Task: estimate the GGA-PBEsol result for the (100) surface of BaLaFeO4 (I4mm) (3.8 Å film).
Answer: largest local spin magnetic moment μ_spin 3.576 μ_B

Q: What does r2SCAN+D3(BJ) give for a neutral Hf vacancy in a sheet of HfTi2Te6 (36-atom cell)?
A: The vacuum work function is 5.4 eV.